| formula | symmetry | system | method | remark | result |
|---|---|---|---|---|---|
| rhombohedral In₂Au₃P₅ | R3m, No. 160 | - | rev-vdW-DF2 | - | N(E) within ~0.2 eV of E_F 0.530 states/eV per atom |
| rhombohedral ZnCrO₃ | R3̄, No. 148 | - | SevenNet-0 (machine-learned potential) | - | frequency of the lowest Γ-point optical mode (negative values denote imaginary frequencies) -84.22 cm⁻¹ |
| tetragonal Cd₃SeTe₂ | I4̄m2, No. 119 | - | DFT (LDA) | - | ΔE_f -0.29 eV atom⁻¹ |
| monoclinic ordered In₀.₂Ga₀.₆Al₀.₂As₀.₄Sb₀.₆ | Cm, No. 8 | at p = 4.5 GPa | DFT-PBEsol | - | atomic volume 25.3 Å^3/atom |
| tetragonal LaY₂O₄I | P4/mmm, No. 123 | - | r2SCAN+D3(BJ)-ATM | doubtful | hole effective mass m_h* harmonically averaged over directions 1.541 m₀ |
| ZrPt2Se6 | P-3m1 | - | HSE06+D3(BJ) | - | frequency of the lowest Γ-point optical mode (negative values denote imaginary frequencies) 35.10 cm⁻¹ |
| tetragonal ordered MnCd₀.₅Zn₀.₅O₂ | I4̄2m, No. 121 | - | DFT-PBEsol | not the ground state; without LO-TO splitting | highest phonon wavenumber at q = 0 (without LO–TO splitting) 484 cm⁻¹ |
| trigonal ordered AlP₀.₅Sb₀.₅ | P3m1, No. 156 | uniaxial strain ε = -3% along [112̄0] | DFT-HSE06 | - | computed bandgap 0.78 eV |
| tetragonal Zr₂RuIn | P4/mmm, No. 123 | at p = 16 GPa | TPSS | - | N(E) within ~0.2 eV of E_F 0.757 states/eV per atom; avg. Fermi velocity v_F 2.864 10⁵ m/s |
| rhombohedral ordered Cd₀.₄Zn₀.₆Se₀.₄Te₀.₆ | R3m, No. 160 | - | DFT-PBEsol | - | K_0 50 GPa |
| tetragonal PtNi₂Al₃ | P4/mmm, No. 123 | - | DFT-r2SCAN | - | ρ_calc 8.609 g/cm^3; mean NN distance 2.515 angstrom; cell length a 2.934 angstrom; c-axis length 8.813 angstrom; average of the 12 shortest interatomic distances from the Pt site 2.737 angstrom |
| orthorhombic SrAgZn₂Al | Imm2, No. 44 | - | DFT-PBEsol | - | frequency of the lowest Γ-point optical mode (negative values denote imaginary frequencies) 74.96 cm⁻¹ |